First-principles data

According to LAK on r2SCAN geometries, an O atom (bonded to 1 In, 2 Ga and 1 Zn; 3.82 Å from the defect) at interstitial H (charge -1; as H on metal; nearest metals Zn at 1.7 Å, In at 1.8 Å, Ga at 2.5 Å, Zn at 3.3 Å and Zn at 3.3 Å) in InGaZnO4 quenched into the amorphous state at 270 K ps⁻¹ (remark: such values missed their lab check; a learned potential made the glass; usually not the lowest form at this charge) has a ¹⁷O quadrupole coupling C_Q (eQV_zz/h) of 2.03 MHz.